DFT results

CaAuZn2Si (I4mm) by DFT-HSE06 -> computed bandgap 0.00 eV